Simulation summary

PuSe (Pm-3m, no. 221)
functional: HSE06
density of states within about 0.2 eV of the Fermi level: 0.427 states/eV per atom
spin polarisation near the Fermi level: 100 %
largest spin moment on one atom: 5.474 μB

FeIr₈ (I4/mmm, no. 139)
functional: PBEsol+SOC
density of states within about 0.2 eV of the Fermi level: 0.975 states/eV per atom
largest spin moment on one atom: 2.229 μB
largest orbital moment on one atom, in size: 0.098 μB

Cs2HfF4Br2 (C2/m)
functional: PBEsol
formation energy: -2.92 eV/atom

MgNi5Al2 (I4/mmm), on the lattice of MgPt5Al2
functional: r2SCAN
mean distance to the nearest neighbour: 2.624 Å
mean distance from the Ni site to its 12 nearest neighbours: 2.789 Å

Ag2CuPS4 (Aem2)
functional: MACE-MPA-0 (machine-learned potential)
formation energy: -0.22 eV/atom

CdPb₄S₃Se₂ (I4/mmm, no. 139), -2.4% uniaxial strain along [001]
functional: GW (G0W0@r²SCAN)
theoretical smallest direct gap: 0.941 eV

layered perovskite O₄Sr₂V, -1.5% biaxial strain in the (100) plane
functional: OFR2
density of states within about 0.2 eV of the Fermi level: 0.328 states/eV per atom
spin polarisation near the Fermi level: 85.35 %
largest spin moment on one atom: 0.836 μB

Zr2Ru6C (Fm-3m)
functional: PBEsol
remark: doubtful: two programs disagree under PBEsol
refractive index at 589 nm: 3.690
extinction coefficient at 589 nm: 2.540

CaCl₈MgSr₂ (Immm, no. 71)
functional: HSE06
theoretical band gap: 6.12 eV

UCo4Sn (F-43m), +1.5% uniaxial strain along [111], other dimensions held
functional: TASK
density of states within about 0.2 eV of the Fermi level: 1.073 states/eV per atom

CoCu₄In (F-43m, no. 216), -0.8% biaxial strain in the (001) plane
functional: PBEsol
density of states within about 0.2 eV of the Fermi level: 0.774 states/eV per atom
spin polarisation near the Fermi level: -50.42 %
largest spin moment on one atom: 1.079 μB
energy relative to the unstrained cell: 1.116 meV/atom
mean in-plane stress, positive in tension: -1.393 GPa

Sc5Ag4Cd (P4/mmm)
functional: r2SCAN
density of states within about 0.2 eV of the Fermi level: 0.750 states/eV per atom